{"formula": "ordered Si1.5Ge0.5C", "sg": "#156", "case": "at 1.5 GPa", "xc": "SCAN", "density of states within about 0.4 eV of the Fermi energy [states/eV per atom]": 0.172}
{"formula": "CoPtAl2", "sg": "P2/m", "xc": "DFT-PBEsol", "density of states within about 0.4 eV of the Fermi energy [states/eV per atom]": 0.429}
{"formula": "NbWV2O8", "sg": "P2/m", "case": "+1.5% uniaxial strain along [100]", "xc": "DFT-PBEsol", "density of states within about 0.4 eV of the Fermi energy [states/eV per atom]": 0.506, "spin polarization P close to the Fermi level [%]": 65.89, "highest spin moment of any atom [μ_B]": 1.603}
{"formula": "GePt2", "sg": "#62", "case": "keeping the Co2Ge lattice", "xc": "DFT-PBE", "density of states within about 0.4 eV of the Fermi energy [states/eV per atom]": 0.295}